Ga2 In2 S1 Se3 [Pm, #6], -3% (001) biaxial strain, out-of-plane dimension fixed; HSE06+D3(BJ); lowest zone-center optical phonon frequency (negative if imaginary) 49.74 cm^-1
Ba3SiO5 [I4/mcm]; SevenNet-0+D3(BJ) (machine-learned potential); ΔHf -3.03 eV atom⁻¹